Calculated properties

At the dielectric-dependent PBE0 level, a-Hf0.7Ta0.3O1.84N0.2 on top of GaN (remark: a learned potential made the glass) shows a calculated Eg of the dielectric of 5.214 eV.

At the dielectric-dependent PBE0 level, amorphous P0.7Ga0.3O1.89N0.21 on 4H-SiC (remark: a learned potential made the glass) shows a calculated Eg of the dielectric of 7.931 eV.

At the dielectric-dependent PBE0 level, a-Al0.8Hf0.2O1.6 on top of single-layer MoSe2 (remark: a learned potential made the glass; this method failed its lab check) shows a calculated Eg of the dielectric of 7.077 eV.

At the dielectric-dependent PBE0 level, a-Zr0.9Y0.1O1.95 on top of Si (remark: a learned potential made the glass; this method failed its lab check) shows a calculated Eg of the dielectric of 5.485 eV.

According to dielectric-dependent PBE0, a-Zr0.8Ti0.2O1.22N0.52 on top of GaN (remark: a learned potential made the glass) has a calculated Eg of the dielectric of 3.780 eV.

According to dielectric-dependent PBE0, a-GeO2 on top of 4H-SiC (remark: a learned potential made the glass) has a calculated Eg of the dielectric of 6.645 eV.

According to dielectric-dependent PBE0, a-Al0.6Dy0.4O1.5 on top of 4H-SiC (remark: a learned potential made the glass; 4f levels left out) has a calculated Eg of the dielectric of 6.526 eV.

At the dielectric-dependent PBE0 level, a-MgO0.73N0.18 on top of Si (remark: a learned potential made the glass; this method failed its lab check) shows a calculated Eg of the dielectric of 3.818 eV.

According to dielectric-dependent PBE0, a-Al0.7Si0.3O0.37N0.86 on top of 4H-SiC (remark: a learned potential made the glass) has a calculated Eg of the dielectric of 4.807 eV.

According to dielectric-dependent PBE0, a-Nd0.7Y0.3O1.5 on top of 4H-SiC (remark: a learned potential made the glass; 4f levels left out) has a calculated Eg of the dielectric of 5.071 eV.

At the dielectric-dependent PBE0 level, a-Si0.9La0.1O1.19N0.51 on top of 4H-SiC (remark: a learned potential made the glass) shows a calculated Eg of the dielectric of 6.536 eV.

At the dielectric-dependent PBE0 level, a-Ti0.8Ga0.2O1.9 on top of InGaAs2 (remark: a learned potential made the glass; this method failed its lab check) shows a calculated Eg of the dielectric of 4.833 eV.

At the dielectric-dependent PBE0 level, a-Ta0.9Al0.1O2.4 on top of single-layer WSe2 (remark: a learned potential made the glass; this method failed its lab check) shows a calculated Eg of the dielectric of 5.748 eV.

At the dielectric-dependent PBE0 level, a-Zr0.6Ge0.4O2 on top of 4H-SiC (remark: a learned potential made the glass) shows a calculated Eg of the dielectric of 6.122 eV.

According to dielectric-dependent PBE0, amorphous Hf0.9Ba0.1O1.9 on Si (remark: a learned potential made the glass; this method failed its lab check) has a calculated Eg of the dielectric of 6.055 eV.

According to dielectric-dependent PBE0, a-Be0.9Si0.1O1.1 on top of single-layer WS2 (remark: a learned potential made the glass; this method failed its lab check) has a calculated Eg of the dielectric of 8.483 eV.